Computed values

| crystal | symmetry | system | theory | density of states N(E) averaged over approximately EF ± 0.2 eV [states/eV per atom] |
|---|---|---|---|---|
| MgAgZn₂ | I4̄m2, no. 119 | (100) facet, 6.1 Å thick film | PBEsol | 0.387 |